[ωB97M-V/SMD//B3LYP-D4] intermediate in the aqueous cleavage of the Si-O bond of Si(OH)3-OTi(OH)3 (a cluster model of a silicate of Ti) by OH⁻, 3 further explicit waters, etchant at 1 mol/L, associative path; at this point: adduct: Si-O Wiberg bond order (bond to the leaving group) = 0.54, intrinsic atomic orbital charge on the central Si = 1.86 e, intrinsic atomic orbital charge on the leaving O = -0.81 e
[ωB97M-V/SMD//B3LYP-D4] intermediate in the aqueous cleavage of the Si-O bond of Si(CH3)2(OH)-OSiH3 (a cluster model of a low-k organosilicate) by water, 3 further explicit waters, in pure water, associative path; at this point: adduct: Si-O Wiberg bond order (bond to the leaving group) = 0.51, intrinsic atomic orbital charge on the central Si = 1.67 e, intrinsic atomic orbital charge on the leaving O = -1.05 e
[ωB97M-V/SMD//B3LYP-D4] second intermediate in the aqueous cleavage of the Si-O bond of Si(NH2)2(OH)-OSiH3 (a cluster model of silicon oxynitride) by water, 3 further explicit waters, in pure water, associative path; at this point: adduct: Si-O Wiberg bond order (bond to the leaving group) = 0.66, intrinsic atomic orbital charge on the central Si = 1.85 e, intrinsic atomic orbital charge on the leaving O = -1.03 e
[ωB97M-V/SMD//B3LYP-D4] the intermediate in the aqueous cleavage of the Si-O bond of Si(OCH2CH3)3-OCH2CH3 by acid hydrolysis with H3O⁺, 3 further explicit waters, etchant at 1 mol/L, associative path; at this point: adduct: Si-O Wiberg bond order (bond to the leaving group) = 0.43, intrinsic atomic orbital charge on the central Si = 1.86 e, intrinsic atomic orbital charge on the leaving O = -0.56 e
[ωB97M-V/SMD//B3LYP-D4] second transition state in the aqueous cleavage of the Si-O bond of Si(OH)3-OTi(OH)3 (a cluster model of a silicate of Ti) by HF2⁻, 3 further explicit waters, etchant at 1 mol/L, associative path; at this point: Si-O breaks: Si-O Wiberg bond order (bond to the leaving group) = 0.27, intrinsic atomic orbital charge on the central Si = 1.92 e, intrinsic atomic orbital charge on the leaving O = -0.73 e
[ωB97M-V/SMD//B3LYP-D4] second transition state in the aqueous cleavage of the Si-O bond of Si(OSiH3)2(OH)-OSiH3 (a cluster model of SiO2) by HF2⁻ with NH4⁺, 3 further explicit waters, etchant at 1 mol/L, its parts already together, associative path; at this point: H transfer: Si-O Wiberg bond order (bond to the leaving group) = 0.43, intrinsic atomic orbital charge on the central Si = 1.90 e, intrinsic atomic orbital charge on the leaving O = -0.90 e
[ωB97M-V/SMD//B3LYP-D4] second intermediate in the cleavage of the Si–O bond of the SiO2 cluster model SiF3-OSi(OH)F2 by OH⁻ in aqueous solution, 3 further explicit waters, etchant at 1 mol/L, associative path; at this point: adduct: Si-O Wiberg bond order (bond to the leaving group) = 0.64, intrinsic atomic orbital charge on the central Si = 2.02 e, intrinsic atomic orbital charge on the leaving O = -1.03 e
[ωB97M-V/SMD//B3LYP-D4] first intermediate in the aqueous cleavage of the Si-O bond of Si(OSiH3)F2-OSiH3 (a cluster model of SiO2) by water (helped by F⁻), 3 further explicit waters, etchant at 1 mol/L, associative path; at this point: adduct: Si-O Wiberg bond order (bond to the leaving group) = 0.68, intrinsic atomic orbital charge on the central Si = 1.96 e, intrinsic atomic orbital charge on the leaving O = -1.02 e
[ωB97M-V/SMD//B3LYP-D4] the second intermediate in the aqueous cleavage of the Si-O bond of Si(OH)3-OPO(OH)2 (a cluster model of phosphosilicate glass) by water (helped by H3PO4), 3 further explicit waters, etchant at 1 mol/L, associative path; at this point: adduct: Si-O Wiberg bond order (bond to the leaving group) = 0.48, intrinsic atomic orbital charge on the central Si = 1.88 e, intrinsic atomic orbital charge on the leaving O = -0.98 e
[ωB97M-V/SMD//B3LYP-D4] fourth transition state in the aqueous cleavage of the Si-O bond of SiF2-O in the ring SiF2O(SiH2O)4 (a cluster model of SiO2) by HF2⁻, 3 further explicit waters, etchant at 1 mol/L, associative path; at this point: Si-O breaks: Si-O Wiberg bond order (bond to the leaving group) = 0.04, intrinsic atomic orbital charge on the central Si = 2.03 e, intrinsic atomic orbital charge on the leaving O = -0.92 e
[ωB97M-V/SMD//B3LYP-D4] third transition state in the aqueous cleavage of the Si-O bond of Si(OSi(OH)3)2F-OSi(OH)3 (a cluster model of SiO2) by water (helped by H3PO4), 3 further explicit waters, etchant at 1 mol/L, associative path; at this point: H transfer: Si-O Wiberg bond order (bond to the leaving group) = 0.39, intrinsic atomic orbital charge on the central Si = 1.94 e, intrinsic atomic orbital charge on the leaving O = -0.92 e
[ωB97M-V/SMD//B3LYP-D4] intermediate in the aqueous cleavage of the Si-O bond of Si(C2H5)(OH)2-OSiH3 (a cluster model of a low-k film or a silane's monolayer) by water, 3 further explicit waters, in pure water, associative path; at this point: adduct: Si-O Wiberg bond order (bond to the leaving group) = 0.53, intrinsic atomic orbital charge on the central Si = 1.76 e, intrinsic atomic orbital charge on the leaving O = -1.04 e
[ωB97M-V/SMD//B3LYP-D4] first transition state in the aqueous cleavage of the Si-O bond of Si(CH3)2F-OSiH3 (a cluster model of a low-k organosilicate) by F⁻, 3 further explicit waters, etchant at 1 mol/L, associative path; at this point: Si-F forms: Si-O Wiberg bond order (bond to the leaving group) = 0.72, intrinsic atomic orbital charge on the central Si = 1.75 e, intrinsic atomic orbital charge on the leaving O = -1.01 e, Si-F Wiberg bond order (forming bond) = 0.15
[ωB97M-V/SMD//B3LYP-D4] the third transition state in the aqueous cleavage of the Si-O bond of Si(OSiH3)3-OH (a cluster model of SiO2) by HF with HCl, 3 further explicit waters, etchant at 1 mol/L, its parts already together, associative path; at this point: H transfer: Si-O Wiberg bond order (bond to the leaving group) = 0.63, intrinsic atomic orbital charge on the central Si = 1.93 e, intrinsic atomic orbital charge on the leaving O = -0.77 e
[ωB97M-V/SMD//B3LYP-D4] the first intermediate in the aqueous cleavage of the Si-O bond of Si(OSiH3)(OH)F-OSiH3 (a cluster model of SiO2) by H3PO4, 3 further explicit waters, etchant at 1 mol/L, associative path; at this point: adduct: Si-O Wiberg bond order (bond to the leaving group) = 0.65, intrinsic atomic orbital charge on the central Si = 1.92 e, intrinsic atomic orbital charge on the leaving O = -1.00 e
[ωB97M-V/SMD//B3LYP-D4] the first transition state in the aqueous cleavage of the Si-O bond of SiF3-OSiH3 (a cluster model of SiO2) by water (helped by H3PO4), 3 further explicit waters, etchant at 1 mol/L, associative path; at this point: Si-O forms: Si-O Wiberg bond order (bond to the leaving group) = 0.78, intrinsic atomic orbital charge on the central Si = 2.07 e, intrinsic atomic orbital charge on the leaving O = -1.01 e, Si-O Wiberg bond order (forming bond) = 0.23
[ωB97M-V/SMD//B3LYP-D4] first intermediate in the aqueous cleavage of the Si-O bond of Si(OH)2F-OSi(OH)3 (a cluster model of SiO2) by H3PO4 with H3O⁺, 3 further explicit waters, etchant at 1 mol/L, its parts already together, associative path; at this point: adduct: Si-O Wiberg bond order (bond to the leaving group) = 0.66, intrinsic atomic orbital charge on the central Si = 1.94 e, intrinsic atomic orbital charge on the leaving O = -1.02 e
[ωB97M-V/SMD//B3LYP-D4] second transition state in the aqueous cleavage of the Si-O bond of Si(OH)3-OHf(OH)3 (a cluster model of a silicate of Hf) by water (helped by H3PO4), 3 further explicit waters, etchant at 1 mol/L, associative path; at this point: H transfer: Si-O Wiberg bond order (bond to the leaving group) = 0.63, intrinsic atomic orbital charge on the central Si = 1.86 e, intrinsic atomic orbital charge on the leaving O = -0.91 e
[ωB97M-V/SMD//B3LYP-D4] the third transition state in the aqueous cleavage of the Si-O bond of Si(OPO(OH)2)(OSiH3)2-OSiH3 (a cluster model of SiO2) by water (helped by H3PO4), 3 further explicit waters, etchant at 1 mol/L, associative path; at this point: Si-O breaks: Si-O Wiberg bond order (bond to the leaving group) = 0.21, intrinsic atomic orbital charge on the central Si = 1.90 e, intrinsic atomic orbital charge on the leaving O = -0.86 e
[ωB97M-V/SMD//B3LYP-D4] second transition state in the aqueous cleavage of the Si-O bond of Si(OH)3-OTi(OH)3 (a cluster model of a silicate of Ti) by water, 3 further explicit waters, in pure water, associative path; at this point: Si-O breaks: Si-O Wiberg bond order (bond to the leaving group) = 0.25, intrinsic atomic orbital charge on the central Si = 1.89 e, intrinsic atomic orbital charge on the leaving O = -0.71 e
[ωB97M-V/SMD//B3LYP-D4] second transition state in the aqueous cleavage of the Si-O bond of Si(OH)-O at a corner of the prism Si6O9, on the edge between its two triangles, whose other corners bear H (a cluster model of SiO2) by OH⁻, 3 further explicit waters, etchant at 1 mol/L, associative path; at this point: Si-O breaks: Si-O Wiberg bond order (bond to the leaving group) = 0.22, intrinsic atomic orbital charge on the central Si = 1.89 e, intrinsic atomic orbital charge on the leaving O = -1.05 e
[ωB97M-V/SMD//B3LYP-D4] the first transition state in the aqueous cleavage of the Si-O bond of SiF3-OPO(OH)2 (a cluster model of phosphosilicate glass) by HF with H3O⁺, 3 further explicit waters, etchant at 1 mol/L, its parts already together, associative path; at this point: Si-F forms and H transfer: Si-O Wiberg bond order (bond to the leaving group) = 0.70, intrinsic atomic orbital charge on the central Si = 2.12 e, intrinsic atomic orbital charge on the leaving O = -0.97 e, Si-F Wiberg bond order (forming bond) = 0.14
[ωB97M-V/SMD//B3LYP-D4] second saddle point on the path by which HF and H3O⁺ together cleave the Si–O bond of the SiO2 model compound Si(OH)2F-OSi(OH)3 in water, 3 further explicit waters, etchant at 1 mol/L, its parts already together, associative path; at this point: H transfer: Si-O Wiberg bond order (bond to the leaving group) = 0.42, intrinsic atomic orbital charge on the central Si = 1.99 e, intrinsic atomic orbital charge on the leaving O = -0.91 e
[ωB97M-V/SMD//B3LYP-D4] first intermediate in the aqueous cleavage of the Si-O bond of SiF3-OSiH3 (a cluster model of SiO2) by water (helped by H2SO4), 3 further explicit waters, etchant at 1 mol/L, its parts already together, associative path; at this point: adduct: Si-O Wiberg bond order (bond to the leaving group) = 0.69, intrinsic atomic orbital charge on the central Si = 2.03 e, intrinsic atomic orbital charge on the leaving O = -1.01 e